Computed values

r2SCAN run on Mg-Zr co-doped wurtzite AlN with 16.7% Mg and 16.7% Zr on the cation sites, (0001) film at -2% biaxial strain, one quasi-random Al32Mg8Zr8N48 cell (remark: not checked against measurements) finished: clamped static relative permittivity perpendicular to the c axis = 9.33, static k value along c at fixed strain = 11.88
PBEsol run on wurtzite GaN alloyed with Gd at 41.7% of the cation sites, stress-free, one quasi-random Ga28Gd20N48 cell (remark: not checked against measurements) finished: clamped static relative permittivity perpendicular to the c axis = 13.15, static k value along c at fixed strain = 15.88
r2SCAN run on wurtzite Al0.83Sc0.17N alloyed with Y at 4.17% of the cation sites, stress-free, one quasi-random Al38Sc8Y2N48 cell finished: clamped static relative permittivity perpendicular to the c axis = 9.01, static k value along c at fixed strain = 11.28
HSE06 run on titanium-doped wurtzite Al0.67Sc0.33N (6.25% of the cation sites) with 2.08% compensating cation vacancies, stress-free, one quasi-random Al28Sc16Ti3N48 cell finished: clamped static relative permittivity perpendicular to the c axis = 9.88, static k value along c at fixed strain = 17.36
PBEsol run on wurtzite Al0.83Sc0.17N alloyed with Gd at 8.33% of the cation sites, stress-free, one quasi-random Al36Sc8Gd4N48 cell finished: clamped static relative permittivity perpendicular to the c axis = 9.93, static k value along c at fixed strain = 13.01
r2SCAN+rVV10 run on Ca-Si co-doped wurtzite Al0.67Sc0.33N with 2.08% Ca and 2.08% Si on the cation sites, stress-free, one quasi-random Al30Sc16SiCaN48 cell finished: clamped static relative permittivity perpendicular to the c axis = 9.55, static k value along c at fixed strain = 13.03
PBEsol run on Zn-Ti co-doped wurtzite Al0.67Sc0.33N with 2.08% Zn and 2.08% Ti on the cation sites, stress-free, one quasi-random Al30Sc16TiZnN48 cell finished: clamped static relative permittivity perpendicular to the c axis = 10.23, static k value along c at fixed strain = 14.80
LDA run on Na-Al co-doped wurtzite ZnO with 8.33% Na and 8.33% Al on the cation sites, stress-free, one quasi-random Zn40Na4Al4O48 cell (remark: not checked against measurements) finished: clamped static relative permittivity perpendicular to the c axis = 9.11, static k value along c at fixed strain = 9.97